Calculated properties

At the harmonic transition-state theory on rev-vdW-DF2 level, the SiH2* → SiH* + H* step on the Si-terminated IrSi(011) slab (axes b < a < c) (remark: this method missed its lab check on barriers; no saddle, as the path falls straight to the products) shows a log10 of the rate constant of the forward reaction in s⁻¹ at 200 °C of 8.3, a log10 of the rate constant of the forward reaction in s⁻¹ at 300 °C of 9.0, a log10 of the rate constant of the forward reaction in s⁻¹ at 400 °C of 9.6 and a log10 of the reverse rate constant in s⁻¹ at 300 °C, per site at unit coverages of 9.1.

According to one-shot HSE06 on r2SCAN+rVV10 orbitals and geometries, a vacuum-separated Hf0.5Zr0.5O2 (001) slab containing 6 cation planes and constructed from the tetragonal structure (space group P42/nmc) (indexed on a 3.6 × 3.6 × 5.2 Å cell, Hf and Zr in alternate planes, with 1 H2O taken up on each face per 26 Å² cell) (remark: not checked against measurements) has a bulk energy of the parent phase with respect to monoclinic P21/c bulk of 125.5 meV per cation.

At the hybrid DFT (HSE06) level, the point defect Ge_Y in C-type O3Y2 (on the 8a site with 6 O neighbours at a mean 2.28 Å, with the pure elements as reservoirs) (remark: a hybrid suits this metal reservoir poorly; not checked against measurements) shows a formation energy for EF in the middle of the band gap of 6.42 eV, a lowest-formation-energy charge state at midgap of 1 e, an E_form at the VBM (q = +1) of 3.60 eV and an E_form at the VBM (q = -1) of 10.73 eV.

At the harmonic transition-state theory on optB88-vdW//rev-vdW-DF2 level, the reaction Co(Cp)* → Co* + (Cp)* on Si-terminated CoSi2(111) (remark: the same calculation in rev-vdW-DF2 missed its lab check on barriers) shows a log10 of the rate constant of the forward reaction in s⁻¹ at 200 °C of -0.6, a log10 of the rate constant of the forward reaction in s⁻¹ at 300 °C of 1.7, a log10 of the rate constant of the forward reaction in s⁻¹ at 400 °C of 3.4 and a log10 of the reverse rate constant in s⁻¹ at 300 °C, per site at unit coverages of 11.5.